Calculated properties

compound  system  method  remark  ¹¹⁵In quadrupolar coupling constant C_Q [MHz]
a-InZnO (In:Zn = 5:1)  In atom (bonded to 5 O; 3.89 Å from the defect) at an O vacancy (charge 0; the missing O was bonded to 3 In and 1 Zn; nearest metals In at 2.1 Å, Zn at 2.1 Å, In at 2.1 Å, In at 2.4 Å and In at 3.8 Å)  HSE06 on r2SCAN geometries  such values missed their lab check, which had only other elements; a learned potential made the glass; it may ionize in a larger cell  157
a-InZnO (In:Zn = 2:1)  In atom (bonded to 5 O; 3.86 Å from the defect) at an O vacancy (charge 0; the missing O was bonded to 1 In and 2 Zn; nearest metals Zn at 1.7 Å, In at 1.8 Å, Zn at 2.4 Å, In at 3.5 Å and In at 3.5 Å)  HSE06 on r2SCAN geometries  such values missed their lab check, which had only other elements; a learned potential made the glass; includes a lasting rearrangement of the glass  324